First-principles data

crystal; space group; method; result
LaSbSe; P4/nmm; r2SCAN+rVV10; real part ε_1 of the complex permittivity for 633 nm light 2.8
Ni2InO4; Fd-3m; r2SCAN+U; "real part ε_1 of the complex permittivity for 633 nm light -0.64; absorptive part ε_2 of the complex permittivity for 633 nm light 1.1"
TbRh4B4; P4_2/nmc; DFT (r2SCAN); real part ε_1 of the complex permittivity for 633 nm light -0.15